{"formula": "O vacancy with 2 added H atoms near the monoclinic HfO2(001)/amorphous SiO2 interface", "case": "2.5 Å from interface 1, on the monoclinic HfO2 side", "xc": "HSE", "remark": "one site in one model; the passivant doesn't stay bonded at the defect; its depth differs with its charge", "net spin moment (charge state +3) [μB]": 1, "largest Hirshfeld spin of one atom, on Hf (charge state +3) [μB]": 0.33}
{"formula": "interstitial H near the HfO2/GaN(0001) interface", "case": "in GaN, 2.5 Å from the Ga-face GaN(0001)/HfO2 interface (no. 1), bonded to 1 N for q = +1 and 3 Ga for q = -1", "xc": "HSE", "remark": "one site in one model", "net spin moment (charge state -1) [μB]": 0.00, "length of the H atom's shortest bond, to Ga (charge state -1) [Å]": 1.788, "intrinsic atomic orbital (IAO) charge of the H atom (charge state -1) [e]": -0.24}
{"formula": "near-interface oxygen vacancy in a-La2O3/a-HfO2", "case": "interface 1, depth 5.4 Å into a-HfO2, 3 hafnium neighbors", "xc": "HSE", "remark": "one site in one model", "net spin moment (charge state -2) [μB]": 0.00, "shortest distance across the vacancy, Hf-Hf (charge state -2) [Å]": 3.15}
{"formula": "Lu substituting for W in free-standing monolayer 2H-WSe2", "xc": "HSE", "remark": "the spin is unsure; such sites, shapes and spins missed their lab check", "net spin moment (charge +1) [μB]": 2, "net spin moment (charge 0) [μB]": 3, "net spin moment (charge -1) [μB]": 2}